Calculations on LaScGe₂O₇ in C2, monoclinic with r2SCAN yield a formation enthalpy of -2.78 eV per atom.